We ran r2SCAN+rVV10 on rescaled r2SCAN geometries on C in an interstitial position (C_i) in ZrB2 (space group P6/mmm) (p(CH4) = p(H2) = 1 bar, assuming no compound formation) (remark: not checked against measurements) and found that its log10 of the carbon solubility (atoms per host atom) at 100 °C is -67.8, its log10 of the carbon solubility (atoms per host atom) at 400 °C is -35.3 and its log10 of the carbon solubility (atoms per host atom) at 800 °C is -20.0.